Calculated properties

thermal ALD of TiSi2 on Si-terminated C49-TiSi2(021) (axes a < c < b) from TiCpCl3, then SiH2I2, doses: 10 Pa for 2 s then 100 Pa for 10 s, with 5 s purges; a mean-field microkinetic model on r2SCAN+rVV10//rev-vdW-DF2 (worse than guessing on published processes) (remark: this model missed its lab check; the model has no sink for the precursor's carbon, so any that stays limits growth; some by-products' volatility is assumed; no growth of TiSi2, with solid SiC favoured; that may be false, as this functional puts deposition too far uphill); net Si growth per cycle (100 °C) 0.00 atoms/nm²; net Ti growth per cycle (100 °C) 0.00 atoms/nm²; net Si growth per cycle (200 °C) 0.00 atoms/nm²; net Ti growth per cycle (200 °C) 0.00 atoms/nm²; net Si growth per cycle (300 °C) 0.00 atoms/nm²; net Ti growth per cycle (300 °C) 0.00 atoms/nm²
thermal ALD of RuSi on Ru/Si-terminated CsCl-type RuSi(110) from Ru(EtCp)2, then SiH4, then H2, doses: 10 Pa for 2 s then 100 Pa for 10 s then 100 Pa for 10 s, with 5 s purges; a mean-field microkinetic model on r2SCAN+rVV10//rev-vdW-DF2 (worse than guessing on published processes) (remark: this model missed its lab check; growth from the precursor alone may be false; the model has no sink for the precursor's carbon, so any that stays limits growth; no growth of RuSi, with solid SiC favoured; that may be false, as this functional puts deposition too far uphill); net Si growth per cycle (300 °C) 0.0054 atoms/nm²
thermal ALD of TaSi2 on Si-terminated TaSi2(10-12) from TaH3Cp2, then SiH3Cl, doses: 10 Pa for 2 s then 100 Pa for 10 s, with 5 s purges; a mean-field microkinetic model on r2SCAN+rVV10//rev-vdW-DF2 (worse than guessing on published processes) (remark: this model missed its lab check; the model has no sink for the precursor's carbon, so any that stays limits growth; saturation is unsure, as dense layers rebuild the surface; no growth of TaSi2, with solid SiC favoured; that may be false, as this functional puts deposition too far uphill); net Si growth per cycle (400 °C) 0.00 atoms/nm²; net Ta growth per cycle (400 °C) 0.00 atoms/nm²
two-step thermal ALD of PtSi on the Si termination of PtSi(011) (axis convention b < a < c) with the Pt(CH<sub>2</sub>CHCH<sub>2</sub>)<sub>2</sub> half-cycle followed by the SiH<sub>3</sub>CH<sub>3</sub> half-cycle, doses: 10 Pa for 2 s then 100 Pa for 10 s, with 5 s purges; a mean-field microkinetic model on optB88-vdW//rev-vdW-DF2 (worse than guessing on published processes) (remark: this model missed its lab check; growth from the precursor alone may be false; the model has no sink for the precursor's carbon, so any that stays limits growth; saturation is unsure, as dense layers rebuild the surface; no growth of PtSi, with solid C favoured; that may be false, as this functional puts deposition too far uphill; not yet steady); net Si growth per cycle (300 °C) 0.0081 atoms/nm²
thermal ALD of Ti5Si3 on Si/Ti-terminated Ti5Si3(0001) from Ti(N(CH3)2)2Cl2, then SiH4, doses: 10 Pa for 2 s then 100 Pa for 10 s, with 5 s purges; a mean-field microkinetic model on rev-vdW-DF2 (worse than guessing on published processes) (remark: this model missed its lab check; growth from the precursor alone may be false; the model has no sink for the precursor's carbon, so any that stays limits growth; no growth of Ti5Si3, with solid TiC favoured; that may be false, as this functional puts deposition too far uphill); net Si growth per cycle (100 °C) 0.00 atoms/nm²; net Ti growth per cycle (100 °C) 0.00 atoms/nm²
thermal TiSi ALD (Ti(C<sub>6</sub>H<sub>6</sub>)<sub>2</sub> → Si<sub>3</sub>H<sub>8</sub>) on the Si-terminated (210) face of TiSi (axis convention b < c < a), doses: 10 Pa for 2 s then 100 Pa for 10 s, with 5 s purges; a mean-field microkinetic model on r2SCAN+rVV10//rev-vdW-DF2 (worse than guessing on published processes) (remark: this model missed its lab check; the model has no sink for the precursor's carbon, so any that stays limits growth; no growth of TiSi, with solid C favoured; that may be false, as this functional puts deposition too far uphill); net Si growth per cycle (400 °C) 0.00 atoms/nm²; net Ti growth per cycle (400 °C) 0.00 atoms/nm²
thermal ALD of ZrSi<sub>2</sub> from the precursor ZrF<sub>4</sub> and the co-reactant SiH<sub>3</sub>Cl on Si-terminated ZrSi<sub>2</sub>(021) (axes c < a < b), doses: 10 Pa for 2 s then 100 Pa for 10 s, with 5 s purges; a mean-field microkinetic model on optB88-vdW//rev-vdW-DF2 (worse than guessing on published processes) (remark: this model missed its lab check; some by-products' volatility is assumed; self-limited growth); net Si growth per cycle (400 °C) 0.84 atoms/nm²; net Zr growth per cycle (400 °C) 0.42 atoms/nm²